Calculated properties

We ran PBE on Mn3Co9Si (space group P63/mmc) and found that its highest spin moment of any atom is 2.060 Bohr magnetons.